First-principles data

NiPd3SiGe3 (Pm) was studied in optB88-vdW (remark: doubtful: it includes the strain energy of another functional's geometry), where its ΔH_mix relative to Pd3NiGe4 (Pm) and Pd3NiSi4 (Pm) equals 3.437 meV atom⁻¹.